Computed values

Crystal & Case & Theory & Remark & Isotropic ¹⁷O hyperfine coupling [MHz] & Principal ¹⁷O hyperfine value (smallest in size) [MHz] & Principal ¹⁷O hyperfine value (middle in size) [MHz] & Principal ¹⁷O hyperfine value (largest in size) [MHz] \\
\hline
amorphous 1:2:1 indium-gallium-zinc oxide & O atom (neighbours Ga at 1.81 Å (which has 3 O), Ga at 1.84 Å (4 O); 2.44 Å from the defect) at interstitial H (charge 0; as H on metal; nearest metals Ga at 1.7 Å, Ga at 2.7 Å, In at 2.9 Å, Ga at 3.0 Å and Ga at 3.1 Å) & HSE06 on r2SCAN geometries & a learned potential made the glass; this form is never the stable one in HSE06 & -1.0 & 42.0 & 43.0 & -88.0 \\
low-density amorphous InGaZnO4 (5.24 g/cm³) & O atom (neighbours Ga at 1.82 Å (which has 3 O), Ga at 1.87 Å (4 O), Zn at 1.93 Å (4 O); 2.93 Å from the defect) at an O vacancy (charge +1; the missing O was bonded to 2 In and 1 Ga; nearest metals In at 2.4 Å, In at 2.5 Å, Ga at 3.1 Å, Ga at 3.1 Å and In at 3.5 Å) & LAK on r2SCAN geometries & not checked against measurements; a learned potential made the glass; this form is never the stable one in HSE06 & -42.9 & -31.4 & -31.9 & -65.4 \\
a-GaZnO (Ga:Zn = 2:1) & O atom (neighbours Ga at 1.89 Å (which has 3 O), Ga at 1.92 Å (4 O), Ga at 1.92 Å (4 O); 2.55 Å from the defect) at an O vacancy (charge +1; the missing O was bonded to 2 Ga and 1 Zn; nearest metals Ga at 1.4 Å, Ga at 1.8 Å, Zn at 2.6 Å, Ga at 3.5 Å and Zn at 3.6 Å) & HSE06 on r2SCAN geometries & not checked against measurements; a learned potential made the glass; this form is never the stable one in HSE06 & -47.8 & -35.9 & -36.1 & -71.4 \\
a-GaZnO (Ga:Zn = 5:1) & O atom (neighbours Ga at 1.86 Å (which has 4 O), Ga at 1.93 Å (4 O), Zn at 2.11 Å (4 O); 2.71 Å from the defect) at an O vacancy (charge +1; the missing O was bonded to 3 Ga; nearest metals Ga at 1.9 Å, Ga at 2.1 Å, Ga at 2.2 Å, Zn at 2.9 Å and Ga at 3.0 Å) & HSE06 on r2SCAN geometries & not checked against measurements; a learned potential made the glass; it may ionize in a larger cell; this form is never the stable one in HSE06 & -146 & -137 & -137 & -164 \\
amorphous Ga2O3 & O atom (neighbours Ga at 1.88 Å (which has 4 O), Ga at 1.89 Å (4 O), Ga at 2.09 Å (4 O); 2.35 Å from the defect) at an O vacancy holding one H (charge 0; as H on metal; the missing O was bonded to 3 Ga; nearest metals Ga at 1.8 Å, Ga at 1.8 Å, Ga at 2.5 Å, Ga at 3.1 Å and Ga at 3.4 Å) & r2SCAN meta-GGA & not checked against measurements; a learned potential made the glass; this form is never the stable one in HSE06 & -84.0 & -74.0 & -74.0 & -103 \\
a-GaZnO (Ga:Zn = 1:1) & O atom (neighbours Ga at 1.84 Å (which has 4 O), Zn at 1.90 Å (3 O), Zn at 1.93 Å (4 O); 2.9 Å from the defect) at an O vacancy (charge +1; the missing O was bonded to 1 Ga and 2 Zn; nearest metals Ga at 1.6 Å, Zn at 1.9 Å, Zn at 1.9 Å, Zn at 3.4 Å and Zn at 3.5 Å) & HSE06 on r2SCAN geometries & not checked against measurements; a learned potential made the glass; this form is never the stable one in HSE06 & -48.5 & -42.4 & -43.0 & -60.0 \\
a-InZnO (In:Zn = 1:1) & O atom (neighbours In at 2.11 Å (which has 4 O), In at 2.17 Å (5 O), In at 2.21 Å (6 O), In at 2.53 Å (4 O); 3.21 Å from the defect) at an O vacancy (charge +1; the missing O was bonded to 3 In and 1 Zn; nearest metals In at 2.1 Å, In at 2.5 Å, Zn at 2.6 Å, In at 2.9 Å and Zn at 3.4 Å) & HSE06 on r2SCAN geometries & not checked against measurements; a learned potential made the glass; it may ionize in a larger cell; this form is never the stable one in HSE06 & -110 & -97.0 & -98.0 & -133 \\
amorphous 1:1:2 indium-gallium-zinc oxide & O atom (neighbours Zn at 1.94 Å (which has 4 O), In at 2.16 Å (6 O), In at 2.21 Å (4 O), In at 2.22 Å (5 O); 2.89 Å from the defect) at an O vacancy holding two H (charge +1; as H2; the missing O was bonded to 2 In and 2 Zn; nearest metals In at 2.1 Å, Zn at 2.3 Å, In at 2.6 Å, Zn at 3.0 Å and Ga at 3.4 Å) & LAK on r2SCAN geometries & not checked against measurements; a learned potential made the glass; it may ionize in a larger cell; this form is never the stable one in HSE06 & -95.0 & -86.0 & -86.0 & -112 \\
amorphous In-Ga-Zn oxide (In:Ga:Zn = 3:1:1) & O atom (neighbours In at 2.12 Å (which has 5 O), In at 2.21 Å (4 O), In at 2.23 Å (6 O), In at 2.24 Å (6 O); 2.43 Å from the defect) at an O vacancy holding one H (charge 0; as H on metal; the missing O was bonded to 2 In, 1 Ga and 1 Zn; nearest metals In at 2.0 Å, In at 2.1 Å, In at 2.5 Å, Zn at 2.6 Å and Ga at 3.2 Å) & r2SCAN meta-GGA & not checked against measurements; a learned potential made the glass; this form is never the stable one in HSE06 & -59.8 & -46.6 & -46.8 & -86.1 \\
amorphous In-Ga-Zn oxide (In:Ga:Zn = 1:3:6) & O atom (neighbours Zn at 1.90 Å (which has 2 O), Zn at 2.08 Å (4 O), Zn at 2.12 Å (4 O), Zn at 2.18 Å (4 O), Zn at 2.23 Å (5 O); 3.05 Å from the defect) at an O vacancy (charge +1; the missing O was bonded to 1 Ga and 3 Zn; nearest metals Zn at 1.7 Å, Zn at 2.0 Å, Zn at 2.6 Å, Ga at 2.7 Å and Ga at 3.4 Å) & r2SCAN meta-GGA & not checked against measurements; a learned potential made the glass; this form is never the stable one in HSE06 & -43.8 & -32.5 & -33.3 & -65.5 \\
amorphous 4:1:1 indium-gallium-zinc oxide & O atom (neighbours In at 2.12 Å (which has 5 O), In at 2.20 Å (5 O), In at 2.20 Å (6 O), In at 2.22 Å (6 O); 3.11 Å from the defect) at an O vacancy (charge +1; the missing O was bonded to 4 In; nearest metals In at 2.2 Å, In at 2.3 Å, In at 2.5 Å, In at 2.7 Å and Ga at 3.3 Å) & HSE06 on r2SCAN geometries & not checked against measurements; a learned potential made the glass; it may ionize in a larger cell; this form is never the stable one in HSE06 & -87.0 & -75.0 & -76.0 & -109 \\
amorphous 3:2:1 indium-gallium-zinc oxide & O atom (neighbours In at 2.05 Å (which has 5 O), In at 2.11 Å (4 O), In at 2.16 Å (5 O), Zn at 2.42 Å (4 O); 2.49 Å from the defect) at an O vacancy holding one H (charge 0; as H on metal; the missing O was bonded to 1 In, 1 Ga and 1 Zn; nearest metals Zn at 1.9 Å, Ga at 1.9 Å, In at 2.2 Å, Ga at 3.3 Å and Ga at 3.8 Å) & LAK on r2SCAN geometries & not checked against measurements; a learned potential made the glass; this form is never the stable one in HSE06 & -60.7 & -47.7 & -48.0 & -86.5 \\
amorphous In-Ga-Zn oxide (In:Ga:Zn = 2:3:1) & O atom (neighbours Ga at 1.83 Å (which has 4 O), In at 1.98 Å (5 O), In at 2.13 Å (6 O); 1.99 Å from the defect) at an O vacancy (charge +1; the missing O was bonded to 1 In, 1 Ga and 2 Zn; nearest metals Zn at 1.9 Å, Zn at 1.9 Å, Ga at 2.0 Å, In at 2.4 Å and In at 3.3 Å) & LAK on r2SCAN geometries & not checked against measurements; a learned potential made the glass; the structure isn't a minimum in HSE06; this form is never the stable one in HSE06 & -30.3 & -20.5 & -20.9 & -49.5 \\
amorphous In-Ga-Zn oxide (In:Ga:Zn = 5:1:3) & O atom (neighbours In at 2.11 Å (which has 5 O), In at 2.14 Å (6 O), In at 2.15 Å (4 O), In at 2.17 Å (5 O); 2.64 Å from the defect) at an O vacancy (charge +1; the missing O was bonded to 4 In; nearest metals In at 2.0 Å, In at 2.4 Å, In at 2.6 Å, In at 2.6 Å and Zn at 3.3 Å) & HSE06 on r2SCAN geometries & not checked against measurements; a learned potential made the glass; it may ionize in a larger cell & -93.0 & -83.0 & -84.0 & -114 \\
a-GaZnO (Ga:Zn = 1:2) & O atom (neighbours Ga at 1.87 Å (which has 4 O), Ga at 1.87 Å (4 O), Ga at 1.91 Å (3 O); 3.04 Å from the defect) at an O vacancy holding one H (charge 0; as H on metal; the missing O was bonded to 1 Ga and 3 Zn; nearest metals Ga at 2.0 Å, Zn at 2.0 Å, Zn at 2.3 Å, Zn at 2.6 Å and Ga at 3.5 Å) & LAK on r2SCAN geometries & not checked against measurements; a learned potential made the glass; this form is never the stable one in HSE06 & -89.0 & -80.0 & -80.0 & -107 \\
a-InZnO (In:Zn = 5:1) & O atom (neighbours Zn at 1.96 Å (which has 4 O), In at 2.14 Å (5 O), In at 2.20 Å (5 O), In at 2.30 Å (4 O); 4.06 Å from the defect) at an O vacancy (charge +1; the missing O was bonded to 3 In; nearest metals In at 2.3 Å, In at 2.4 Å, In at 2.8 Å, In at 3.0 Å and In at 3.2 Å) & r2SCAN meta-GGA & not checked against measurements; a learned potential made the glass; it may ionize in a larger cell; this form is never the stable one in HSE06 & -60.7 & -53.4 & -53.7 & -75.1 \\
a-InZnO (In:Zn = 1:3) & O atom (neighbours Zn at 1.91 Å (which has 4 O), Zn at 1.98 Å (4 O), Zn at 1.99 Å (5 O), Zn at 2.05 Å (5 O); 3.42 Å from the defect) at an O vacancy (charge +1; the missing O was bonded to 1 In and 3 Zn; nearest metals Zn at 1.9 Å, Zn at 1.9 Å, Zn at 2.5 Å, In at 2.6 Å and In at 3.3 Å) & r2SCAN meta-GGA & not checked against measurements; a learned potential made the glass; it may ionize in a larger cell; this form is never the stable one in HSE06 & -33.4 & -27.5 & -27.5 & -45.1 \\
a-InGaO (In:Ga = 1:2) & O atom (neighbours Ga at 1.83 Å (which has 4 O), In at 2.09 Å (5 O), In at 2.23 Å (6 O); 2.51 Å from the defect) at an O vacancy holding two H (charge +1; as H2; the missing O was bonded to 4 Ga; nearest metals Ga at 1.9 Å, Ga at 2.2 Å, Ga at 2.3 Å, Ga at 2.3 Å and Ga at 3.3 Å) & LAK on r2SCAN geometries & not checked against measurements; a learned potential made the glass; this form is never the stable one in HSE06 & -61.2 & -52.3 & -52.8 & -78.5 \\
a-InZnO (In:Zn = 2:1) & O atom (neighbours Zn at 2.00 Å (which has 4 O), In at 2.08 Å (4 O), In at 2.17 Å (5 O), In at 2.31 Å (6 O); 2.79 Å from the defect) at an O vacancy (charge +1; the missing O was bonded to 3 In; nearest metals In at 1.9 Å, In at 2.1 Å, In at 2.2 Å, Zn at 3.5 Å and Zn at 3.6 Å) & LAK on r2SCAN geometries & not checked against measurements; a learned potential made the glass; the structure isn't a minimum in HSE06; it may ionize in a larger cell; this form is never the stable one in HSE06 & -53.6 & -44.1 & -44.3 & -72.2 \\
amorphous 1:1:4 indium-gallium-zinc oxide & O atom (neighbours Zn at 1.95 Å (which has 3 O), Zn at 1.98 Å (4 O), Zn at 1.99 Å (4 O), In at 2.24 Å (6 O); 3.02 Å from the defect) at an O vacancy (charge +1; the missing O was bonded to 1 In and 2 Zn; nearest metals Zn at 1.6 Å, Zn at 1.7 Å, Zn at 2.7 Å, In at 3.0 Å and In at 3.1 Å) & LAK on r2SCAN geometries & not checked against measurements; a learned potential made the glass; it may ionize in a larger cell; this form is never the stable one in HSE06 & -75.5 & -64.2 & -64.5 & -97.8 \\
amorphous 1:3:2 indium-gallium-zinc oxide & O atom (neighbours Ga at 1.86 Å (which has 4 O), In at 2.13 Å (4 O), In at 2.24 Å (6 O); 2.14 Å from the defect) at an O vacancy holding one H (charge 0; as H on metal; the missing O was bonded to 1 In, 1 Ga and 2 Zn; nearest metals Ga at 1.6 Å, Zn at 1.9 Å, In at 2.6 Å, Zn at 2.6 Å and Zn at 3.6 Å) & HSE06 on r2SCAN geometries & not checked against measurements; a learned potential made the glass; it may ionize in a larger cell; this form is never the stable one in HSE06 & -70.0 & -52.0 & -52.0 & -107 \\
a-InGaO (In:Ga = 1:1) & O atom (neighbours Ga at 1.87 Å (which has 4 O), In at 2.19 Å (5 O), In at 2.26 Å (4 O), In at 2.65 Å (6 O); 3.09 Å from the defect) at an O vacancy (charge +1; the missing O was bonded to 2 In and 1 Ga; nearest metals Ga at 1.7 Å, In at 1.9 Å, In at 2.7 Å, Ga at 3.1 Å and Ga at 3.3 Å) & HSE06 on r2SCAN geometries & not checked against measurements; a learned potential made the glass; this form is never the stable one in HSE06 & -64.1 & -46.2 & -46.4 & -99.6 \\
amorphous 2:1:2 indium-gallium-zinc oxide & O atom (neighbours Ga at 1.85 Å (which has 4 O), Zn at 1.94 Å (4 O), In at 2.31 Å (7 O), In at 2.48 Å (6 O); 2.56 Å from the defect) at interstitial H (charge 0; as H on metal; nearest metals Zn at 1.7 Å, Zn at 2.8 Å, Ga at 2.9 Å, In at 3.2 Å and In at 3.3 Å) & HSE06 on r2SCAN geometries & a learned potential made the glass; the structure isn't a minimum in HSE06; this form is never the stable one in HSE06 & -30.2 & -13.2 & -13.3 & -64.0 \\
a-InZnO (In:Zn = 1:2) & O atom (neighbours In at 2.15 Å (which has 4 O), In at 2.17 Å (5 O), In at 2.23 Å (4 O); 4.99 Å from the defect) with the most spin in its sphere at an O vacancy (charge +1; the missing O was bonded to 2 In and 2 Zn; nearest metals Zn at 2.1 Å, Zn at 2.2 Å, In at 2.3 Å, In at 2.6 Å and Zn at 3.3 Å) & HSE06 on r2SCAN geometries & not checked against measurements; a learned potential made the glass; it may ionize in a larger cell; this form is never the stable one in HSE06 & -127 & -98.0 & -98.0 & -184 \\